DFT results

Compound  Case  Method  Remark  Relative energy with respect to the ferroelectric Pca2_1 phase [meV per formula unit]
t-HfO2:Be (P42/nmc) with 3.12% Be on the cation sublattice and 1.56% charge-compensating V_O on the O sublattice  stress-free, Hf31BeO63 SQS supercell, one configuration  LDA  the same calculation in r2SCAN+rVV10 missed its lab check; the tetragonal cell is distorted, and is tetragonal only on average  18.5
non-polar orthorhombic (Pbcn) HfO2 with La on 6.25% of the cation sites and Ta on 6.25% of the cation sites  stress-free, one quasi-random Hf28La2Ta2O64 cell  r2SCAN+rVV10  not checked against measurements  48.2
tetragonal P42/nmc phase of ZrO2 with 6.25% Ge on cation sites, the dopants filling neighbouring cation planes one after another, planes normal to the polar phase's b axis  supercell of Zr30Ge2O64, σij = 0 for all components  HSE06 on r2SCAN+rVV10 geometries  the same calculation in r2SCAN+rVV10 missed its lab check  -34.9
ZrO2 with the monoclinic P21/c structure, Mg acceptors on 9.38% of the cation sublattice, O-site vacancies (4.69%) providing charge compensation  stress-free, Zr29Mg3O61 SQS supercell, one configuration  HSE06 on r2SCAN+rVV10 geometries  not checked against measurements; a more distorted form of the stress-free polar phase is lower  -56.6
antipolar orthorhombic (Pbca) Hf0.25Zr0.75O2 with uncompensated vacancies on 4.69% of the O sites  stress-free, one quasi-random Zr24Hf8O61 cell  LDA  not checked against measurements  -18.5
antipolar orthorhombic Pbca HfO2 with a magnesium cation fraction of 9.38% and a compensating oxygen-vacancy concentration of 4.69% of O sites  stress-free, Hf29Mg3O61 SQS supercell, one configuration  HSE06 on r2SCAN+rVV10 geometries  not checked against measurements  -12.5
antipolar orthorhombic (Pbca) ZrO2 with Ga on 6.25% of the cation sites, Sc on 6.25% of the cation sites and compensating vacancies on 3.12% of the O sites  stress-free, one quasi-random Zr28Ga2Sc2O62 cell  PBEsol  not checked against measurements; the polar phase is strongly distorted  -0.3
antipolar Pbca Hf0.5Zr0.5O2 co-doped with 3.12% Ga and 3.12% Sc on the cation sublattice and charge-compensated by 1.56% vacancies on the O sublattice  stress-free, Hf15Zr15GaScO63 SQS supercell, one configuration  LDA  not checked against measurements  -12.2
Ce-doped t-ZrO2 (P42/nmc, 12.5% Ce on cation sites)  stress-free, Zr28Ce4O64 SQS supercell, one configuration  r²SCAN  the same calculation in r2SCAN+rVV10 missed its lab check  13.2
Hf0.5Zr0.5O2 with the monoclinic P21/c structure, Sb acceptors on 18.8% of the cation sublattice, O-site vacancies (4.69%) providing charge compensation  stress-free, Hf13Zr13Sb6O61 SQS supercell, one configuration  HSE06 on r2SCAN+rVV10 geometries  not checked against measurements  -23.3
P21/c Hf0.5Zr0.5O2 co-doped with 12.5% La on the cation sublattice and 6.25% F on the anion sublattice  stress-free, Hf14Zr14La4O60F4 SQS supercell, one configuration  r²SCAN  not checked against measurements  -29.3
(Gd,Ta)-codoped HfO2 in the non-polar Pbcn phase, with Gd on 6.25% and Ta on 6.25% of cation sites  stress-free, Hf28Gd2Ta2O64 SQS supercell, one configuration  HSE06 on r2SCAN+rVV10 geometries  not checked against measurements  -7.1
antipolar orthorhombic (Pbca) HfO2 with Ga on 12.5% of the cation sites and Ta on 12.5% of the cation sites  stress-free, one quasi-random Hf24Ga4Ta4O64 cell  r²SCAN  not checked against measurements  19.2
HfO2 with the monoclinic P21/c structure, Sb acceptors on 18.8% of the cation sublattice, O-site vacancies (4.69%) providing charge compensation  stress-free, Hf26Sb6O61 SQS supercell, one configuration  HSE06 on r2SCAN+rVV10 geometries  not checked against measurements  -27.0
monoclinic (P21/c) ZrO2 with Ti on 9.38% of the cation sites  stress-free, one quasi-random Zr29Ti3O64 cell  r²SCAN  not checked against measurements  -49.5
antipolar orthorhombic (Pbca) Hf0.5Zr0.5O2 with W on 6.25% of the cation sites and charge-compensating vacancies on 3.12% of the cation sites  stress-free, Zr15Hf14W2O64 SQS supercell, one configuration  PBEsol  not checked against measurements  -0.3
antipolar Pbca ZrO2 co-doped with 6.25% La and 6.25% Gd on the cation sublattice and charge-compensated by 3.12% vacancies on the O sublattice  stress-free, Zr28La2Gd2O62 SQS supercell, one configuration  HSE06 on r2SCAN+rVV10 geometries  not checked against measurements; the polar phase is strongly distorted  1.8
non-polar orthorhombic HfO2 (space group Pbcn) doped with 3.12 cat.% C  stress-free, Hf31CO64 SQS supercell, one configuration  PBEsol  not checked against measurements  90.1
monoclinic (P21/c) ZrO2 with Ga on 6.25% of the cation sites and F on 3.12% of the anion sites  stress-free, one quasi-random Zr30Ga2O62F2 cell  HSE06 on r2SCAN+rVV10 geometries  not checked against measurements  -55.2
t-Hf0.5Zr0.5O2:Pb (P42/nmc) with 9.38% Pb on the cation sublattice and 4.69% charge-compensating V_O on the O sublattice  stress-free, Zr15Hf14Pb3O61 SQS supercell, one configuration  r2SCAN+rVV10  this method missed its lab check; the tetragonal cell is distorted, and is tetragonal only on average  -15.2
non-polar orthorhombic Hf0.5Zr0.5O2 (space group Pbcn) doped with 6.25 cat.% Ce  stress-free, Hf15Zr15Ce2O64 SQS supercell, one configuration  HSE06 on r2SCAN+rVV10 geometries  not checked against measurements  23.2
co-substituted antipolar Pbca-ZrO2 with Gd at a cation fraction of 6.25% and F at an anion fraction of 3.12%  stress-free, Zr30Gd2O62F2 SQS supercell, one configuration  r²SCAN  not checked against measurements  -6.5
t-HfO2:Ni (P42/nmc) with 3.12% Ni on the cation sublattice and 1.56% charge-compensating V_O on the O sublattice  stress-free, Hf31NiO63 SQS supercell, one configuration  LDA  the same calculation in r2SCAN+rVV10 missed its lab check; the tetragonal cell is distorted, and is tetragonal only on average  50.1
HfO2 (Pbcn, SG 60) with boron at 12.5% of cation sites, charge neutrality being kept by oxygen vacancies at 3.12% of oxygen sites  stress-free, Hf28B4O62 SQS supercell, one configuration  r²SCAN  not checked against measurements  61.1